Calculated properties

compound & symmetry & method & remark & formation energy [eV/atom] \\
\hline
In2Al3P4Sb & Cm & mBEEF & doubtful: it includes the strain energy of another functional's geometry & -0.5 \\